P on Si's site near the interface of SiO2 on Si0.75Ge0.25(001) strained to Si, within a-SiO₂, 1.1 Å beyond interface 1, first shell of 4 O by hybrid DFT (HSE06) (remark: one site in one model; a metastable level; this method missed its lab check) -> trap energy ET − EV for the 0/-1 transition, with respect to the Si₀.₇₅Ge₀.₂₅ valence band 0.10 eV, trap depth below the Si₀.₇₅Ge₀.₂₅ conduction band edge, 0/-1 transition 0.82 eV, thermodynamic transition level ε(0/-1) relative to the valence band maximum of amorphous SiO₂ 3.91 eV, conduction band minimum of amorphous SiO₂ minus the (0/-1) charge transition level 3.56 eV